Simulation summary

With PBE0, we obtain for half-Heusler TiIrAs ((001) in-plane biaxial strain of +1%) a theoretical VBM–CBM gap of 2.11 eV.
Calculations on LiZrPdAl (F-43m) with MS2 yield a theoretical minimum direct energy gap of 1.069 eV.
Calculations on GaAl4AsSb4 (R3m) with r²SCAN yield a V/N of 28.1 Å^3/atom.
With CHGNet 0.3.0 (machine-learned potential), we obtain for Nd2BiO2 (I4/mmm) a V/N of 22.5 Å^3/atom.